Calculated properties

Compound & Space group & Method & Remark & Mean distance from the Sb site to its 4 nearest neighbours [Å] \\
\hline
In$_{5}$BN$_{5}$Sb & Cm & r²SCAN & doubtful: the result may have an error that comes from the set-up or the analysis & 2.808 \\
Cd$_{3}$SbCl$_{3}$ & Pm & r²SCAN & - & 2.710 \\
In$_{4}$Al$_{2}$NSb$_{5}$ & Pm & r²SCAN & - & 2.762 \\